First-principles data

crystal	symmetry	case	method	remark	result
K₂Li₃AgV₂O₈	P4̄	-	hybrid DFT (HSE06)	doubtful	hole mass (harmonic mean over directions) 5.185 m_e
LaCoBN	P4/nmm	(100) surface, 5.5 Å film	HSEsol+SOC	-	calculated band gap 0.00 eV